Calculated properties

1. tetragonal Co10B4CTe (No. 97), biaxial ε_∥ = -1%, (001) plane: PBE lattice parameter a 5.310 Å, lattice parameter c 10.54 Å, ρ 8.627 g/cm3, mean nearest-neighbour distance 2.035 Å, minimum first-shell distance around C 2.085 Å, longest C–neighbour distance in the first coordination sphere 2.085 Å
2. tetragonal InGaB2N4 (No. 111): HSE06 calculated electronic band gap 3.06 eV
3. trigonal Sn3SSe5 (No. 156): PBE hole effective mass (harmonic mean over directions) 0.568 m_e
4. orthorhombic PbPd2O3 (No. 65): WC calculated electronic band gap 0.00 eV
5. cubic Cd4Al6O12S (No. 217), -2% uniaxial strain parallel to [111]: PBE+D4 calculated electronic band gap 2.75 eV
6. W2Se3S, sheet, +3% uniaxial strain along a shortest lattice vector: HSE06@PBE conduction band minimum below the vacuum level 3.49 eV
7. hexagonal NbSiC2 (No. 186): SevenNet-0 (machine-learned potential) (remark: doubtful: it relaxed to a cell whose proportions differ from the given one's by over 8%) VRH shear modulus G 59.03 GPa, VRH Young's modulus 160.2 GPa, elastic stiffness coefficient c11 287.6 GPa, elastic stiffness coefficient c12 143.1 GPa, elastic stiffness coefficient c13 159.2 GPa, elastic stiffness coefficient c33 203.7 GPa
8. orthorhombic Ru3Ir (No. 25), biaxial ε_∥ = -0.75%, (010) plane: rev-vdW-DF2 DOS near E_F (about ±0.2 eV) 0.800 states/eV per atom, average Fermi velocity 5.922 10⁵ m/s